DFT results

r2SCAN meta-GGA gives KMnCr2S5 (#12) a magnetic moment of 0.00 μB per atom.
HSE06 hybrid DFT gives ordered CuNI0.5Cl0.5 (#31) a calculated Eg (direct) of 2.75 eV.
r2SCAN+rVV10 predicts that ZrSnS3 (Pnma) (gap: HSE06, wavelength: 589, thickness: 500) has a calculated Kane energy EP of the lowest direct interband transition of 0.07 eV.
r2SCAN meta-GGA predicts that TiFeCoSi (P4/nmm) has an average volume per atom of 11.4 Å³ per atom.